Simulation summary

Compound, Space group, Theory, Remark, Energy of mixing from LaSAt and LaSeAt in the R-3m structure [meV/atom]
La₄SeS₃At₄, #8, r2SCAN+rVV10+SOC, doubtful: it includes the strain energy of another functional's geometry, 4.958